PBEsol, on the structure from r2SCAN+rVV10, of the electrons alone, at long wavelengths gives CrO(PO4) (space group No. 85) a refractive index in PBEsol of 2.295 and a birefringence in PBEsol of 0.392.
PBEsol, on the structure from HSE06, of the electrons alone, at long wavelengths predicts that lithium borocarbide (space group No. 194) has a refractive index in PBEsol of 3.448 and a birefringence in PBEsol of 0.527.
PBEsol, on the structure from r2SCAN+U, of the electrons alone, at long wavelengths predicts that Sr2Cu(OH)6 (space group P21/c) has a refractive index in PBEsol of 1.873 and a birefringence in PBEsol of 0.092.
PBEsol, on the structure from r2SCAN+U, of the electrons alone, at long wavelengths gives MgVO3 (space group Cmcm) a refractive index in PBEsol of 1.936 and a birefringence in PBEsol of 0.348.
PBEsol, on the structure from r2SCANh, of the electrons alone, at long wavelengths predicts that ZnHfN2 (space group No. 156) has a refractive index in PBEsol of 2.898 and a birefringence in PBEsol of 0.274.
PBEsol, on the structure from HSEsol, of the electrons alone, at long wavelengths predicts that Na2CuAs (space group No. 63) has a refractive index in PBEsol of 3.341 and a birefringence in PBEsol of 1.168.
PBEsol, on the structure from HSEsol, of the electrons alone, at long wavelengths gives CdZn3Se4 (space group No. 215) a refractive index in PBEsol of 2.758 and a birefringence in PBEsol of 0.000.